Calculated properties

Q: What does HSE06-D3(BJ)//r2SCAN+rVV10 give for the etch step F2(g) → F (on a further Si and a further Si) + F (on the site's neighbour Si), with the surface's Si-Si parted (the first reaction of F2 near the C-Si back bond of (*Si)2(*SiF)CF; C in place of the reacting Si atom) on (2×1)-reconstructed Si(100) surface with each dimer atom capped by a single F (1.18 nm² surface cell) (remark: not checked against measurements)?
A: The energy of adsorption before reaction (negative = favourable) is 0.03 eV and the relative energy of the product (separated reactants = 0) is -5.81 eV.

Task: estimate the HSE06-D3(BJ)//r2SCAN+rVV10 with a ωB97M-V cluster correction result for the reaction NH2(g) + H* → NH3(g) (abstraction by a radical) at a surface Si atom on H-terminated 4H-SiC(0001) (0.98 nm² supercell) (remark: not checked against measurements).
Answer: pre-reaction adsorption energy (negative = energetically favorable) -0.11 eV, energy of the separated products relative to the separated reactants -0.77 eV, energy of the adsorbed products relative to the separated reactants, prior to desorption -0.88 eV and desorption energy of the gas-phase product 0.11 eV

Q: What does rev-vdW-DF2//r2SCAN+rVV10 give for the reaction O-WF5* + H2O → O-WF4(OH)* + HF (co-reactant's ligand exchange; following O-H* + WF6 → O-WF5* + HF; the grafted W is bonded to one O of the surface) on α-cristobalite SiO₂(101) surface with a single-silanol density of 4.9 nm⁻² (1.63 nm² surface cell) (remark: not checked against measurements)?
A: The ΔE_ads before reaction (negative if bound) is -0.69 eV, the overall reaction energy, from separated reactants to separated products is 0.08 eV, the energy of the separated products relative to the separated reactants, at the best site found is -0.04 eV, the ΔE_rxn from the separated reactants to the adsorbed products, prior to desorption is 0.17 eV and the desorption energy of the gaseous product is -0.10 eV.

Task: estimate the RPBE//r2SCAN+rVV10 result for the reaction N-AlEt2* + NH3 → N-AlEt(NH2)* + C2H6 (co-reactant's ligand exchange; following N-H* + AlEt3 → N-AlEt2* + C2H6; the grafted Al is bonded to one N and two NH2 of the surface) on β-Si₃N₄(0001) terminated with 6.0 NH₂ and 6.0 NH groups per nm² (1.50 nm² surface cell) (remark: not checked against measurements).
Answer: ΔE_ads before reaction (negative if bound) 0.00 eV, overall reaction energy, from separated reactants to separated products -1.14 eV, energy of the separated products relative to the separated reactants, at the best site found -1.44 eV, ΔE_rxn from the separated reactants to the adsorbed products, prior to desorption -1.02 eV and desorption energy of the gaseous product -0.13 eV